With r²SCAN molecular dynamics, we obtain for one impact of a neutral 25 eV Ar atom on initially bare W(110) after adding 14.2 F per nm² (incident along the normal, aimed at a point 0.1 Å from the middle of the widest gap between the top atoms, on a line that passes 1.92 Å from F 1.6 Å above the top and 1.74 Å from F 1.2 Å above the top, slab at 0 K) (remark: one trajectory, not a mean) a final kinetic energy Ek of the atoms left behind after a 162 fs simulation of 6.51 eV, a rise in the system's potential energy when the run ends at 162 fs of 8.56 eV and a final energy loss to the surrounding solid through damping after 162 fs of 0.89 eV.
Calculations on one impact of a neutral 25 eV Ar atom on Cl-covered α-cristobalite SiO2(101) (4.9 Cl atoms/nm²) (0° incidence, line of flight 1.52 Å from Cl located 1.5 Å above the top and 1.48 Å from Si located 0.5 Å under the top, surface temperature 0 K) with r²SCAN molecular dynamics (remark: one trajectory, not a mean) yield a final kinetic energy Ek of the atoms left behind after a 237 fs simulation of 9.13 eV, a rise in the system's potential energy when the run ends at 237 fs of 10.47 eV and a final energy loss to the surrounding solid through damping after 237 fs of 5.45 eV.
With r²SCAN molecular dynamics, we obtain for one impact of a neutral 50 eV Ar atom on unsupported monolayer graphene (normal incidence, impact parameters 1.10 Å and 1.11 Å to two topmost C atoms, T = 0 K) (remark: one trajectory, not a mean) a final kinetic energy Ek of the atoms left behind after a 420 fs simulation of 13.64 eV, a rise in the system's potential energy when the run ends at 420 fs of 21.97 eV and a final energy loss to the surrounding solid through damping after 420 fs of 12.86 eV.
With r²SCAN molecular dynamics, we obtain for one impact of a neutral 25 eV He atom on bare (0001) surface of β-Si3N4 in a reconstructed form (0 K slab, normal-incidence trajectory whose line lies 1.78 Å from N 0.8 Å under the top and 0.46 Å from Si 1.9 Å under the top) (remark: the pseudopotentials make the closest collision's repulsion too low; one trajectory, not a mean) a final kinetic energy Ek of the atoms left behind after a 106 fs simulation of 3.37 eV, a rise in the system's potential energy when the run ends at 106 fs of 3.05 eV and a final energy loss to the surrounding solid through damping after 106 fs of 2.08 eV.